DFT results

| Compound | Case | Theory | Remark | net Bader charge of the molybdenum atom in the ground state [e] | Bader charge of Mo with the core hole (hole charge included) [e] |
|---|---|---|---|---|---|
| bare Mo(110) surface | surface Mo atom (bonded to H and 10 Mo, and to Ga of the adsorbate; 0.1 Å above the adsorbate-free surface's top heavy atom) beside intact adsorbed GaEt3, at a coverage of 0.89/nm² | r²SCAN on r²SCAN+rVV10 geometries | at best metastable, as a reacted form is lower | 0.11 | -0.33 |